Simulation summary

Crystal; Space group; System; Method; Remark; Result
GaPd2Y; -; (100) surface slab, slab thickness of about 7 Å; HSE06; -; mean density of states in a window of roughly ±0.2 eV centred on EF 0.521 states/eV per atom
AuPd2Zr; I4/mmm; Cu-on-Pd substitution (Cu(Pd)), sublattice concentration 1/16; LDA; -; mean density of states in a window of roughly ±0.4 eV centred on EF 0.377 states/eV per atom
InRh2La2; P4/mbm; (100) facet, 11.4 Å thick; r2SCAN; -; E_surf 1.04 J/m2
InSbTe3; P2/m; -; r²SCAN+D3(BJ); -; mean density of states in a window of roughly ±0.2 eV centred on EF 0.322 states/eV per atom
NiBaO2; Cmcm; Se-on-Ni substitution (Se(Ni)), sublattice concentration 1/8; HSE12s; -; "calculated widest band gap in the vicinity of the Fermi level 3.463 eV; calculated gap between the highest occupied and lowest unoccupied levels 3.463 eV"
MoZrTi2Se8; -; free-standing 2D crystal; PBEsol; -; vacuum work function 5.27 eV
AgOF; C2/m; (010) facet, 9.6 Å thick; r2SCAN; -; "average distance from each atom to its closest neighbor 1.898 Å; vertical distance between the film's topmost and bottommost nuclei 7.441 Å; shortest interatomic distance 1.260 Å"
NiPtBa2; R3m; (11-20) facet, 8.6 Å thick; r2SCAN; doubtful; vacuum work function 2.43 eV
copper germanide; Pm-3m; (311) facet, 4.4 Å thick; PBEsol; -; E_surf 1.26 J/m2
trirutile-type Bi2MgO6; -; Au-on-Bi substitution (Au(Bi)), sublattice concentration 1/8; optB88-vdW; doubtful: it includes the strain energy of another functional's geometry; substitution energy E_sub 3.69 eV
Pb3SnTe4; Cmmm; neutral Pb vacancy (site 2 of 2), 32-atom cell; r²SCAN+rVV10; -; "calculated widest band gap in the vicinity of the Fermi level 0.793 eV; calculated gap between the highest occupied and lowest unoccupied levels 0.000 eV"
cadmium metastannate; R3c; -; PBEsol; doubtful; "average ε∞ 5.306; long-wavelength index of refraction (isotropic average) 2.303"